1. V_O with added H near the a-SiO$_{2}$/a-InGaZnO$_{4}$ interface, 0.8 Å into the amorphous InGaZnO4 from interface 1: hybrid DFT (HSE06) (remark: one site in one model; the passivant doesn't stay bonded at the defect) net magnetic moment (spin only) in charge state +3 0.00 Bohr magnetons, d$_{min}$ of the H atom (bond to O, q = +3) 0.972 Å, IAO charge of the H atom, charge state +3 0.41 e